First-principles data

Within PBEsol on HSE06 geometries, Os_{In} in c-indium oxide (charge +1, spin 1, on the In site with 6 O at a mean 2.18 Å, about Ci symmetry, nucleus: In with 6 O at 2.12 to 2.29 Å, 3.35 Å from the atom with the most spin, mean of 2 alike) (remark: the sign means little, as η is near 1) is found to have a NQCC of ¹¹⁵In of 127 MHz.